First-principles data

[DFT-r2SCAN] CuAu₄(011̄5) surface [R3̄m, #166]: surface energy = 0.95 J/m²; vs experiment: Cu0.2Au0.8 (alloy): mean surface energy = 1.14 J/m² (1123 K)
[r2SCAN+rVV10] ScI₃ (scandium(III) iodide) [P6₃/mmc, #194]: calculated band gap = 1.60 eV
[r2SCAN+rVV10] AgPSe [Pnma, #62]: elongation of the equilibrium shape = 1.06, flatness of the equilibrium shape = 1.06, share of the equilibrium shape on its main form of face = 40 %, mean surface energy of the equilibrium shape = 0.386 J/m², formation energy of a 5 nm particle = 0.014 eV per atom, sphericity of the equilibrium shape = 0.87
[r2SCAN+rVV10] AgRuF₇ [P2₁/c, #14]: shear modulus = 10 GPa, Young's modulus = 26 GPa
[DFT-HSE06] Na₂ZnGeO₄ [Pc, #7]: magnetic moment = 0.00 μB per atom
[DFT-r2SCAN] Pd7In5 [C2/m], (001) surface: adsorption energy of OOH by r2SCAN = 3.15 eV
[r2SCAN+rVV10] Ba₂TiS₄ [P2₁/c, #14], without spin polarization: density = 3.88 g/cm³, cohesive energy = 5.21 eV/atom
[DFT-HSE06] GeAsSe [Pnna, #52]: calculated band gap = 2.30 eV
[DFT-r2SCAN] Zr3Cu4Ge4 [Immm]: shear modulus = 74 GPa, Young's modulus = 190 GPa
[DFT-r2SCAN] Ba₃Ti₃O₈ [Cmmm, #65] (remark: the magnetic order is undecided): largest atomic moment = 0.19 μB, magnetisation = 0.03 T, size of the spin polarisation at Fermi level = 68 %, lead of parallel spins over the best other order = 2 meV per magnetic atom
[DFT-r2SCAN] SrGd₂BeO₅ [Pna2₁, #33]: bulk modulus = 143 GPa
[the study of adsorption in HSE06 (starting from r2SCAN's structures)] layered lithium niobite(0001) surface (remark: at this coverage): adsorption energy of OH by HSE06 = -0.22 eV